Simulation summary

Task: estimate the r²SCAN+rVV10//rev-vdW-DF2 result for dissociation of adsorbed O₂ into 2 adsorbed O atoms on Al/Rh-terminated RhAl(110) (remark: not checked against measurements).
Answer: ΔE of reaction with adsorbates at infinite separation -4.81 eV

Q: What does RPBE//rev-vdW-DF2 give for the reaction RuCl4* + Si* → RuCl3* + SiCl* on Ru/Si-terminated CsCl-type RuSi(110) (remark: this method puts whole depositions too far uphill)?
A: The ΔE of reaction with adsorbates at infinite separation is -1.29 eV.

Q: What does optB88-vdW//r²SCAN+rVV10 give for the reaction Si2Cl6 → Si2Cl5* + Cl* at a full inhibitor layer of (dimethylamino)trimethylsilane (bound by SiMe3(NMe2) → SiC5H14N* + ½ H2; 2.0 per nm²) on clean (110) facet of W (1.48 nm² of surface per supercell) (remark: not checked against measurements; other bonds change too; the inhibitors move aside, over an unknown barrier)?
A: The energy change of reaction from isolated reactants to adsorbed products is -3.18 eV.

Q: What does RPBE//rev-vdW-DF2 give for the reaction cyclo[C(C(C)(CH2))CHCHC(CO)CHCH]* → cyclo[C(C(C)(CH2))CHCHCCHCH]* + CO* on Ru(10-11) (remark: not checked against measurements)?
A: The ΔE of reaction with adsorbates at infinite separation is -0.12 eV.

Q: What does r²SCAN+rVV10//rev-vdW-DF2 give for the reaction SiH2CH3* → CH3* + SiH2* on Si-terminated HfSi(210) (axes b < c < a) (remark: not checked against measurements)?
A: The ΔE of reaction with adsorbates at infinite separation is 0.71 eV.

Q: What does rev-vdW-DF2//r²SCAN+rVV10 give for the etch step HBr(g) → Br (on 3 In) + H (on 1 O) (HBr splitting its H-Br bond, starting over In and O) on bare (111) facet of bixbyite-structured In₂O₃ (periodic surface cell, 1.78 nm² in area) (remark: not checked against measurements)?
A: The reaction energy from the separated reactants to the product is -2.66 eV.

Q: What does optB88-vdW//rev-vdW-DF2 give for the reaction CH3CH2C* → CH3CHC* + H* on Si-terminated ZrSi2(021) (axes c < a < b) (remark: not checked against measurements)?
A: The ΔE of reaction with adsorbates at infinite separation is 0.09 eV.

Q: What does r²SCAN+rVV10//rev-vdW-DF2 give for the reaction CH2CNH* → CH2CN* + H* on Cu(111) (remark: not checked against measurements)?
A: The ΔE of reaction with adsorbates at infinite separation is -0.09 eV.

Q: What does RPBE//rev-vdW-DF2 give for NH(a) + O(a) → OH(a) + N(a) on Mo(111) (remark: not checked against measurements)?
A: The ΔE of reaction with adsorbates at infinite separation is 0.00 eV.

Q: What does rev-vdW-DF2 on r²SCAN+rVV10 geometries give for the reaction Si-N + H2S → Si-SH + H-N of one molecule with one Si-N bond in a-SiN:H with 20 at.% H (Si₄₄N₆₂H₂₆ model) (at one 1.79 Å bond picked for a low transition state, for a low product and as typical, with the attacked Si bonded to 1 H and 3 N, and the leaving N to 1 H and 2 Si at angles of 109° and 136° to the bond) (remark: the same calculation in r2SCAN+rVV10 missed its lab check on reaction energies; the glass is a bond-switching model; includes a lasting rearrangement of the glass)?
A: The reaction energy ΔE referenced to the isolated molecule and the bare glass, negative if favorable is -0.83 eV.

Q: What does RPBE//rev-vdW-DF2 give for the dissociation of MoCl₂* into MoCl* and Cl* on Si-terminated hexagonal MoSi₂(10-11) (remark: this method puts whole depositions too far uphill; a bond is so stretched that an adsorbate may be little more than its pieces)?
A: The ΔE of reaction with adsorbates at infinite separation is -0.29 eV.

Task: estimate the rev-vdW-DF2//r²SCAN+rVV10 result for the reaction N-H* + HfCp2Me2 → N-Hf(C5H5)Me2* + CpH (HfCp2Me2 = bis(cyclopentadienyl)dimethylhafnium) on AlN(0001) with 0.75 ML NH₂ + 0.25 ML NH₃ on the surface Al atoms (1.00 nm² of surface per supercell) (remark: not checked against measurements; other bonds change too; the polar slab has an unscreened field).
Answer: energy change of reaction from isolated reactants to adsorbed products -0.01 eV, net reaction energy with reactants and products at infinite separation 0.39 eV and desorption energy of the gaseous by-product 0.40 eV

Q: What does HSE06-D3(BJ)//r²SCAN+rVV10 with a CCSD(T) cluster correction give for the etch step H(g) → H (on its neighbour Si), with the surface's Si-Si parted (the first reaction of H• near the Ge-Si back bond of (*Si)2(*SiH)GeH; Ge in place of the reacting Si atom) on Si(100)-(2×1):H with one H on each dimer atom (periodic surface cell, 1.18 nm² in area) (remark: not checked against measurements)?
A: The reaction energy from the separated reactants to the product is -0.91 eV.

Task: estimate the r²SCAN+rVV10 result for the reaction Sn (second layer) + Si (top layer) → Sn (top layer) + Si (second layer) (direct exchange between the top two layers; the two bonded atoms swap places directly, with no adatom or vacancy to help) on clean Si(001)-2×1, strained by −1.5% in its plane (2.29 nm² cell) (remark: not checked against measurements; a bare dimer is flat rather than buckled in some state).
Answer: energy of the products relative to the reactants -0.48 eV and reaction energy to the product, at the best site found -0.77 eV

Q: What does r²SCAN+rVV10 give for the reaction GeH2(g) → GeH2* (addition to dangling bonds; the Ge atom bridges the two sites) at the two atoms of one dimer (bare Ge and bare Ge) on clean (001) surface of silicon with 2×1 periodicity (slab model with a 2.36 nm² lateral cell) (remark: not checked against measurements)?
A: The reaction energy relative to the separated reactants is -2.65 eV.

Q: What does rev-vdW-DF2 give for the reaction cyclo[CCHCHCHCH]* → CHCHCHCHC* on Ni/Si-terminated NiSi(010) (axes b < a < c) (remark: not checked against measurements; the surface itself rearranges)?
A: The ΔE of reaction with adsorbates at infinite separation is -0.34 eV.

Task: estimate the ωB97M-V//r²SCAN+rVV10 result for the reaction MeSO3H → O3SMe* + H* (by O-H scission, opening one of the surface's Si-O bonds; MeSO3H = methanesulfonic acid) on amorphous SiO₂ with 4.1 OH per 100 Å² of surface (1.45 nm² of surface per supercell) (remark: not checked against measurements; one patch of a glass that a learned potential made; the slab has a lower form).
Answer: energy change of reaction from isolated reactants to adsorbed products -1.18 eV

Q: What does optB88-vdW//rev-vdW-DF2 give for the reaction CCHCHCHCC* → CCHCHCHC* + C* on Ir(111) (remark: not checked against measurements)?
A: The ΔE of reaction with adsorbates at infinite separation is -0.40 eV.

Task: estimate the r²SCAN+rVV10//rev-vdW-DF2 result for the reaction TiNCl* → TiCl* + N* on N/Ti-terminated TiN(100) (remark: this method puts whole depositions too far uphill).
Answer: ΔE of reaction with adsorbates at infinite separation 3.12 eV

Q: What does rev-vdW-DF2//r²SCAN+rVV10 give for the reaction O-H* + HfCp2Cl2 → O-Hf(C5H5)Cl2* + CpH (with further changes of bonds; HfCp2Cl2 = dichlorobis(cyclopentadienyl)hafnium) on amorphous TiO₂ with 4.1 OH per 100 Å² of surface (1.46 nm² of surface per supercell) (remark: not checked against measurements; one patch of a glass that a learned potential made; other bonds change too)?
A: The net reaction energy with reactants and products at infinite separation is -0.75 eV and the desorption energy of the gaseous by-product is 0.06 eV.

Task: estimate the r²SCAN+rVV10 result for the reaction O-H* + HfCl4 → O-HfCl3* + HCl at a full inhibitor layer of (dimethylamino)trimethylsilane (bound by SiMe3(NMe2) + H* → SiC3H9* + C2H7N; 2.0 per nm²), less one molecule per cell, on β-Si₃N₄(0001) surface with OH and NH densities of 6.0 and 6.0 nm⁻², respectively (1.50 nm² of surface per supercell) (remark: not checked against measurements; the slab has a lower form).
Answer: net reaction energy with reactants and products at infinite separation -0.23 eV

Q: What does RPBE//rev-vdW-DF2 give for the reaction SiCl2I2* → SiCl2I* + I* on Si-terminated tetragonal WSi2(112) (remark: not checked against measurements; an adsorbate has partly split)?
A: The ΔE of reaction with adsorbates at infinite separation is -0.91 eV.

Q: What does r²SCAN+rVV10 give for the reaction [C4H12NSi]* + Ru(tmm)(CO)3 → [C4H12NSi]Ru(tmm)(CO)2* + CO (Ru(tmm)(CO)3 = tricarbonyl(trimethylenemethane)ruthenium) at a full inhibitor layer of bis(dimethylamino)dimethylsilane (bound by SiMe2(NMe2)2 + H* → SiC4H12N* + C2H7N; 3.1 per nm²), less one molecule per cell, on amorphous Ta₂O₅ with 4.7 OH per 100 Å² of surface (1.27 nm² of surface per supercell) (remark: not checked against measurements; one patch of a glass that a learned potential made; the slab has a lower form)?
A: The energy change of reaction from isolated reactants to adsorbed products is 0.75 eV and the net reaction energy with reactants and products at infinite separation is 0.76 eV.

Task: estimate the RPBE//rev-vdW-DF2 result for the reaction Ta((CH3)3CN)(N(CH3)2)(NH)* → Ta((CH3)3CN)(NH)* + N(CH3)2* on N-terminated ε-TaN(10-11) (remark: this method puts whole depositions too far uphill).
Answer: ΔE of reaction with adsorbates at infinite separation 0.42 eV